{"formula": "NiRuGe2", "sg": "P4/mmm", "case": "biaxially strained by +3% in the (001) plane, cell otherwise fixed", "xc": "SevenNet-0 (machine-learned potential)", "energy relative to the unstrained cell [meV/atom]": 20.69, "mean in-plane stress, positive in tension [GPa]": 7.243}
{"formula": "WHfN2", "sg": "P-6m2", "case": "biaxial ε_∥ = -1.2%, (0001) plane", "xc": "r2SCAN meta-GGA", "density of states within about 0.2 eV of the Fermi level [states/eV per atom]": 0.180, "mean Fermi velocity [10⁵ m/s]": 3.027, "energy relative to the unstrained cell [meV/atom]": 6.684, "mean in-plane stress, positive in tension [GPa]": -8.456}